{"formula": "W2ReC3", "sg": "R32", "xc": "DFT-r2SCAN", "G [GPa]": 304, "Young modulus [GPa]": 733}
{"formula": "CaCd2", "sg": "P63/mmc", "xc": "DFT-r2SCAN", "photon-energy span of the hyperbolic band [eV]": 0.00, "C* (CIE L*C*h)": 6, "L* value": 88, "a* value": -5, "b* (yellowness/blueness)": 4, "minimum plasma frequency over polarization directions [eV]": 4.20}
{"formula": "Li₃Pd₂Be₁₃", "sg": "P6̄m2", "xc": "DFT-r2SCAN", "ΔHf [eV atom⁻¹]": -0.14}
{"formula": "beta-GaS", "sg": "P63/mmc", "xc": "DFT-HSE06", "calculated Eg [eV]": 2.40, "experimental value": "band gap 2.5 eV"}
{"formula": "TiV₅N₃", "sg": "Cm", "xc": "DFT-r2SCAN", "bulk elastic modulus [GPa]": 274}
{"formula": "CaRe₂O₈", "sg": "P2₁3", "xc": "DFT-r2SCAN", "V/N [Å³ per atom]": 20.3}
{"formula": "GdSiBO₅", "sg": "P2₁/c", "xc": "DFT-r2SCAN", "ΔHf [eV atom⁻¹]": -3.14}
{"formula": "KZn₂ScO₄", "sg": "R3̄m", "xc": "DFT-r2SCAN", "G [GPa]": 59, "Young modulus [GPa]": 152}
{"formula": "Cs₂KBi", "sg": "P6₃/mmc", "case": "temperature: 300", "xc": "derived from AMSET without the carriers' screening of phonons (r²SCAN's bands fitted to HSE06's, with spin-orbit coupling), and from the phonons' Boltzmann equation (r²SCAN+rVV10)", "maximum p-type thermoelectric figure of merit at 600 K (κL scaled from 300 K)": 0.37}
{"formula": "BaGe₂O₅", "sg": "Cmce", "xc": "DFT-HSE06", "calculated smallest direct band-gap energy Eg,dir [eV]": 3.97, "calculated band gap with SOC [eV]": 3.97, "D_calc [g cm⁻³]": 6.12, "energy relative to competing phases [meV atom⁻¹]": 59}
{"formula": "ordered Sn₀.₅Ge₀.₅Se₀.₅S₀.₅", "sg": "Pmc2₁", "case": "temperature: 900, bands: hse06, carriers: holes, doping: 19", "xc": "strained cells' levels (r²SCAN, without spin-orbit coupling)", "valence-band deformation potential [eV]": 3.2}
{"formula": "Na₃BO₃", "sg": "P6₃/m", "case": "(0001) surface plane", "xc": "DFT-r2SCAN", "γ_surf [J m⁻²]": 0.38}